Calculated properties

formula	symmetry	case	functional	result	experimental value
8H-SiC	-	-2.4% (11-20) biaxial strain	DFT-HSE06	strain along the (11-20) plane normal 0.943 %	-
FePd	Pmma	-	mBEEF	average DOS within approximately ±0.2 eV of the Fermi level 0.826 states/eV per atom; average Fermi velocity 3.399 10⁵ m/s; spin polarization near EF -68.42 %; maximum spin magnetic moment on a single atom 3.211 Bohr magnetons	FePd (P4/mmm): ordered moment = 2.9 μB (for Fe, neutron diffraction)
C10H6N2Se2	P-1	-	PET-OMAD-S+D3(BJ) (machine-learned potential)	bulk modulus K 14 GPa	-
ZnInSbTe	R3m	-	DFT-r2SCAN	computed Eg^dir 0.623 eV	-
W3ZrS6Te2	Imm2	ε_[001] = -2%, uniaxial	rVV10	computed band-gap energy 0.0 eV	-
Ag2CdSiSe4	I-42m	-	DFT-r2SCAN	electron effective mass 0.12 m_0	-
2H-AgAlO2	-	under +2.25% shear between [0001] and [11-20]	DFT-HSE06	avg. NN distance rNN 1.966 Å; min. O–1NN distance 1.921 Å; longest O bond length in the first coordination shell 2.102 Å	-
C26H34N4	P-1	at 1 GPa	HSE06+D3	longest H bond length in the first coordination shell 1.104 Å; ΔV/V0 -6.184 %	-